{"formula": "YPd5Al4", "sg": "P4/mmm", "case": "-1.5% uniaxial strain along [100]", "xc": "HISS", "calculated band gap [eV]": 0.0}
{"formula": "La6BiSbS6", "sg": "Cm", "xc": "PBEsol", "E_form [eV atom⁻¹]": -1.8}
{"formula": "AgGaSe2", "sg": "Ibam", "xc": "LDA", "remark": "doubtful: it includes the strain energy of another functional's geometry", "E_form [eV atom⁻¹]": -0.3, "observed": "AgGaSe2 (I-42d): formation enthalpy -239.4 kJ/mol, or -0.6203 eV/atom (298 K, EMF)"}
{"formula": "ZrNi2Cu", "sg": "I4/mmm", "xc": "r2SCAN", "volumetric mass density [g/cm³]": 8.501, "⟨dNN⟩ [Å]": 2.640, "lattice parameter along the a axis [Å]": 3.817, "c [Å]": 7.298, "mean distance d_avg of the 12 nearest atoms from the Ni site [Å]": 2.660}